Computed values

Crystal & Space group & System & Theory & Result \\
\hline
Al$_4$Ra & I4/mmm, No. 139 & - & r2SCAN & density of states at the Fermi level 0.23 per eV per atom \\
TlOsOBr4 & C2/m & 189Os Mössbauer spectrum & r2SCAN+rVV10 & osmium isomer shift δ$_{IS}$ (rel. to Ir-189 source) 0.46 mm/s \\